Calculated properties

crystal; symmetry; functional; remark; formation enthalpy [eV per atom]
AgCuZnSnTe4; Aem2, #39; r2SCAN; -; -0.25
Mg2Pb5S5Se2; Cm, #8; TPSS; doubtful: it includes the strain energy of another functional's geometry; -0.79
Rb2VBr5; I4mm, #107; PBEsol; -; -1.42
Al6C3N2; R-3m, #166; r2SCAN; -; -0.67